{"formula": "Mg₅CdO₆", "sg": "C2/m", "xc": "DFT-PBEsol", "calculated largest energy gap near the Fermi level [eV]": 2.862, "calculated energy gap between occupied and unoccupied states [eV]": 2.862}
{"formula": "ScAlO₃", "sg": "R3c", "case": "Pb(Al), with 12.5% lead", "xc": "PBE0", "remark": "doubtful", "calculated largest energy gap near the Fermi level [eV]": 2.468}